amorphous Ga-Zn oxide (Ga:Zn = 1:5), O atom (bonded to 1 Ga and 3 Zn; 3.15 Å from the defect) at interstitial H (charge -1; as H on metal; nearest metals Zn at 1.8 Å, Zn at 1.8 Å, Zn at 2.6 Å, Zn at 2.8 Å and Zn at 2.8 Å)
functional: r2SCAN
remark: not checked against measurements; a learned potential made the glass; usually not the lowest form at this charge; without the cell's charged background, about 0.2 eV higher per unit of positive charge; with the core hole its sign may differ
initial-state O 1s core-level binding energy shift relative to the O average in the defect-free film: 0.14 eV
initial-state contribution to the O 1s binding energy shift, referenced to the same atom with no defect present: -0.12 eV

missing arsenic atom near the interface of In₀.₅Ga₀.₅As coherently grown on InP(001), 3.7 angstroms inside the In₀.₅Ga₀.₅As from interface 1, at a site with 2 Ga and 2 In bonds
functional: HSE06
remark: one site in one model; one charge is only metastable; this method missed its lab check; includes rebonding
total mass-weighted displacement, +3/+1: 18.3 amu^½ Å

HfN (hafnium nitride) (Fm3̄m), freestanding [111]-oriented nanowire, 0.43 nm in diameter,, 10 atoms/cell, cell formula Hf₅N₅
functional: PBEsol on rescaled r²SCAN geometries
remark: not checked against measurements
excess energy with respect to bulk at 0 K: 2.048 eV per atom
excess energy per unit nominal surface area at 0 K: 3.13 J m⁻²

hydroxylated α-Al₂O₃(0001), with 15.3 bridging OH per nm², reaction O-AlMeCl* + H2O2 → O-AlCl(OMe)* + H2O (oxidant's insertion; following O-H* + AlMe2Cl → O-AlMeCl* + CH4; the grafted Al is bonded to one O and two OH of the surface), 1.37 nm² surface cell
functional: rev-vdW-DF2//r²SCAN+rVV10
remark: not checked against measurements
energy change on reactant adsorption (adsorbed minus separated): -0.78 eV
reaction energy after byproduct desorption, relative to the separated reactants: -4.05 eV
reaction energy from isolated reactants to adsorbed products (before desorption): -4.63 eV
energy cost of releasing the product molecule from the surface into the gas phase: 0.58 eV

amorphous As2Se3, reaction As-Se + H2 → As-H + H-Se of one molecule with one As-Se bond, at one 2.42 Å bond picked as typical, with the attacked As bonded to 3 Se, and the leaving Se to 2 As at an angle of 91° to the bond
functional: r²SCAN+rVV10
remark: a learned potential made the glass
zero-point contribution to the precursor-state energy (referenced to the gas-phase molecule and pristine glass): 0.07 eV

second intermediate in the aqueous cleavage of the Sn-O bond of SnF3-OSi(OH)3 (a cluster model of a silicate of Sn) by HF, 3 further explicit waters, etchant at 1 mol/L, a path on which the metal first binds the new group; at this point: with the bond whole and a new group other than water on the metal
functional: B3LYP-D4/C-PCM
Sn–O(leaving group) distance: 2.123 Å

β-silicon nitride, complex of interstitial H and interstitial H, overall spin moment 1 μB when the defect charge is -1, 0 μB when it is -2, metastable arrangement when it is -2
functional: HSE06
remark: one charge is never the lowest (negative U); the pair isn't bound at some charges; such values missed their lab check
ΔE_rel at q = -1, initial geometry q = -2: 2.02 eV
Huang–Rhys factor in charge state -1, starting from the geometry of charge state -2: 41
energy of the effective phonon mode at charge -1, 1D configuration coordinate for the -1/-2 transition: 46 meV
energy of the effective phonon mode at charge -2, 1D configuration coordinate for the -1/-2 transition: 53 meV
0 K emission peak width (FWHM) for capture of a VBM hole by the -2 charge state: 0.80 eV

AlN (aluminum nitride), Li replacing Al, charge +1, spin 3/2, about C3v symmetry, nucleus: N with 3 Al at 1.89 to 1.92 Å and 1 Li at 2.09 Å, with the most spin, mean of 3 alike
functional: r²SCAN on HSE06 geometries
¹⁴N quadrupole coupling constant e²qQ/h: 4.90 MHz
spin density integrated over the atom's Voronoi cell: 0.666 electrons

α-cristobalite SiO2(101) with 4.9 single silanols per nm², band of the antisymmetric C-H stretch of CH3 bonded to C (4 modes per cell) at the reacting site after the step O-H* + Ru(EtCp)(dmpd) → O-Ru(dmpd)* + EtCpH (dmpd = 2,4-dimethylpentadienyl), 1.6 nm² cell
functional: rev-vdW-DF2
remark: the product may have lower forms
⟨d⟩ of the stretching bonds: 1.102 Å

monoclinic hafnium oxide, complex of Si replacing Hf and Sn replacing Hf, charge +1, spin 1/2, about C1 symmetry, nucleus: Si with 4 O at 1.64 to 1.67 Å, part of the defect, 2.84 Å from the atom with the most spin
functional: DD-PBE0 on HSE06 geometries
spin density integrated over the atom's Voronoi cell: -0.006 electrons

short-circuited W(111)/wurtzite Al₀.₈₆B₀.₁₄N(0001)/W(111) capacitor, 8 cation planes thick, ordered alloy with zigzag chains of the rarer cation, bcc W strained to fit the film, abrupt single-domain model, at the interface that the polarization points toward
functional: r²SCAN+rVV10
remark: not checked against measurements; the film reconstructed here
area-normalised count of contacts from film aluminum to electrode tungsten: 25.1 per nm²
shortest contact distance between film Al and electrode W atoms: 2.59 Å
average Al(film)–W(electrode) bond length: 2.89 Å

N at the grain boundary of a Σ3 (110) twist bicrystal of bcc W, solute in interstitial positions, 2.35 per nm² of boundary area
functional: r²SCAN + Landauer transport
remark: this method missed its lab check on pure metals' clean boundaries; the functionals differ widely on the added resistance; may not be converged
RA_doped − RA_clean: -0.040 fΩ m²
AR: 1.47 fΩ m²
average reflection probability R: 54.1 %
area-normalized Landauer conductance: 0.3690 ×10¹⁵ S/m²

GaN (gallium nitride), complex of Cd replacing Ga and Cd replacing Ga, charge -1, spin 1/2, about Cs symmetry, nucleus: Ga with 4 N at 1.90 to 1.96 Å, 3.09 Å from the atom with the most spin
functional: r²SCAN on HSE06 geometries
remark: the isotropic part lacks core polarization; in a test radical the isotropic part was over 25% off the all-electron value
⁶⁹Ga isotropic hyperfine coupling: -17.3 MHz
Ga-69 dipolar hyperfine constant A_dip (A∥ = A_iso + 2A_dip): -0.40 MHz

Ni(PF₃)₄ adsorbed on the CH₃CH(CH₂)CH₃-precovered (1.8 nm⁻²), Al/Ni-terminated NiAl(110) surface, 1.64 nm² surface supercell
functional: rev-vdW-DF2
net Bader charge of the adsorbate: -0.13 e
change in surface work function after adsorption: 0.08 eV
largest harmonic frequency of the adsorbed species: 896 cm⁻¹

surface reaction BH₃_ads → BH₂_ads + H_ads on Ir(111) with 7.8 × 10¹⁴ cm⁻² of preadsorbed Cl, 1.03 nm² surface supercell
functional: r²SCAN+rVV10//rev-vdW-DF2
remark: the same calculation in rev-vdW-DF2 missed its lab check on clean surfaces' barriers; the layer rearranges into a higher form than its reference, and a lower one may exist; an adsorbed state may be short-lived; the search may have missed a lower arrangement of the layer; the saddle is mainly another motion than the bond's breaking; further bonds break past the saddle
Ea of the reverse step, with the products adsorbed apart as the reference: 0.02 eV

4H-polytype SiC(0001) with every topmost Si atom bearing one OH, ordered monolayer of the aminosilane C16H37NSi (O-H* + R-SiMe2(NMe2) → O-SiMe2R* + HNMe2, R = dodecyl), 2.04 × 10¹⁴ molecules/cm², 1 per cell
functional: r²SCAN+rVV10 on rev-vdW-DF2 geometries
remark: this kind of calculation missed its lab check; on the hexagonally stacked one of this polytype's two terraces; such changes were mostly too negative; the uncoated slab has two close forms, which differ in work function
coating-induced work function change Δφ from the vacuum level shift under flat-band conditions: 0.09 eV

reaction Zr(CH3NCH2)* → Zr* + CH3NCH2* on Al-terminated D023-ZrAl3(110)
functional: harmonic transition-state theory on optB88-vdW//rev-vdW-DF2
remark: the same calculation in rev-vdW-DF2 missed its lab check on barriers
log10 kf(200 °C) in s⁻¹: 0.5
log10 kf(300 °C) in s⁻¹: 2.7
log10 kf(400 °C) in s⁻¹: 4.2
log10 of the backward rate constant in site⁻¹ s⁻¹ at 300 °C and unit coverages: 9.0

aniline adsorbed on fluorinated bixbyite In2O3(111), with 10.1 F per nm², coverage 0.56 per nm², intact
functional: r²SCAN+rVV10
remark: one of several forms of this termination; a bond of the surface opens
surface distortion energy: 0.53 eV
adsorbate distortion energy: 0.10 eV
interaction energy of the deformed adsorbate and surface: -2.39 eV
nonlocal dispersion contribution to the adsorption energy: -0.43 eV

I adsorbed on clean Ge(100)-p(2×2) with tilted dimers, 12.5 atoms/nm², surface unit cell of 1.28 nm²
functional: r²SCAN+rVV10
remark: a lower structure may exist; a rebuilt layer, which a real surface needn't reach
nbb,broken per simulation cell: 14

C (carbon) (Fd3̄m), substitutional Nb impurity, net spin moment: 1 μB for charge 0, 2 μB for charge -1
functional: HSE06
remark: such energies were too low in their lab check
photon energy of vertical emission on electron capture at charge 0, if radiative: 1.56 eV
vertical photoionization energy for electron emission from charge state -1: 1.66 eV
vertical PL energy, valence band hole captured by the defect at q = -1: 3.63 eV
vertical photoionisation energy for hole release from charge state 0: 3.74 eV

precursor complex for gas-phase formation of MoO(HCOO)(OH)Br₂ by addition of MoO₂Br₂ and HCOOH, multiplicity: singlet
functional: ωB97M-V//ωB97X-D3(BJ)
remark: not checked against measurements
relative enthalpy at 298 K (vs. separated reactants): -45.6 kJ mol⁻¹

InGaZnO₄ (IGZO) (P2/m), complex of Hf replacing In and W replacing In, with cation order, pair on In (6×O, ⟨d⟩ = 2.19 Å) and In (6×O, ⟨d⟩ = 2.19 Å), m = 1 μB (q = +3), 2 μB (q = +2), metastable structure for q = +3
functional: HSE06
remark: the pair isn't bound at some charges; such values missed their lab check
ΔE_rel at q = +3, initial geometry q = +2: 0.91 eV
Huang–Rhys factor in charge state +3, starting from the geometry of charge state +2: 22
energy of the effective phonon mode at charge +3, 1D configuration coordinate for the +3/+2 transition: 36 meV
ΔE_rel at q = +2, initial geometry q = +3: 0.91 eV
Huang–Rhys factor in charge state +2, starting from the geometry of charge state +3: 23
energy of the effective phonon mode at charge +2, 1D configuration coordinate for the +3/+2 transition: 34 meV

pristine Al(111), ordered monolayer of the thiol C6HF5S (R-SH → RS* + ½ H2, R = pentafluorophenyl), 3.63 × 10¹⁴ molecules/cm², 2 per cell
functional: rev-vdW-DF2
remark: this kind of calculation missed its lab check; such tilts were far too large
mean chain tilt from the substrate normal: 35.5 deg

pristine Rh(111), ordered monolayer of the carboxylic acid C5H10O2 (R-COOH → RCOO* + ½ H2, R = butyl), 5.36 × 10¹⁴ molecules/cm², 1 per cell
functional: BEEF-vdW on rev-vdW-DF2 geometries
remark: this kind of calculation missed its lab check; such changes were mostly too negative
change in work function after coating (Δφ): -1.53 eV